DFT results

Within DFT-LDA, a sheet of ordered Cd0.5Hg0.5Br2 (lattice parameters set to CdHgCl4 values) is found to have an E_vac − E_VBM of 6.90 eV.
Within HSE06@PBE, a sheet of BiAsSe2Te (remark: doubtful) is found to have an E_vac − E_VBM of 6.12 eV.
A sheet of ZnTeMoO6 was studied in PBE0@PBE, where its E_vac − E_VBM equals 9.08 eV.
A sheet of hafnium sulfide (HfS3) (biaxially strained in plane by +2.4%) was studied in GGA-PBE, where its E_vac − E_VBM equals 6.18 eV.
A sheet of Ga3Tl3S2Se4 was studied in HSE06@PBE, where its E_vac − E_VBM equals 6.30 eV.
Within GGA-PBEsol, a sheet of ordered WSe1.5S0.5 (remark: doubtful) is found to have an E_vac − E_VBM of 5.43 eV.
A sheet of Ga6Te3Se2S was studied in PBE+D3(BJ) (remark: doubtful), where its E_vac − E_VBM equals 4.52 eV.
A sheet of ordered GeSe0.5Te0.5 was studied in HSE06@PBE, where its E_vac − E_VBM equals 4.33 eV.
Within HSE06@PBE, a sheet of ordered In0.5Ga0.5S (lattice parameters set to InGaSe2 values) is found to have an E_vac − E_VBM of 6.61 eV.
A sheet of zirconium tin sulfide (ZrSnS4) (biaxially strained in plane by +0.5%) was studied in GGA-PBEsol, where its E_vac − E_VBM equals 6.56 eV.
Within GGA-PBE, a sheet of ordered BiSbTe1.5Se1.5 (biaxially strained in plane by +0.8%) is found to have an E_vac − E_VBM of 5.36 eV.
A sheet of MoSeTe was studied in HSEsol (remark: doubtful), where its E_vac − E_VBM equals 6.00 eV.
A sheet of cadmium chloride (CdCl2) (uniaxial ΔL/L_0 = +3% along the in-plane direction orthogonal to a shortest lattice vector) was studied in HSE, where its E_vac − E_VBM equals 8.82 eV.
A sheet of HfSTe (+2.25% biaxial strain in its plane) was studied in GGA-PBEsol (remark: doubtful), where its E_vac − E_VBM equals 5.57 eV.
A sheet of Ga2SeS (+4.5% biaxial strain in its plane) was studied in PBE+D3(BJ) (remark: doubtful), where its E_vac − E_VBM equals 5.69 eV.
A sheet of ordered MoS0.5Se1.5 (biaxially strained in plane by +0.75%) was studied in GGA-PBE (remark: doubtful), where its E_vac − E_VBM equals 5.64 eV.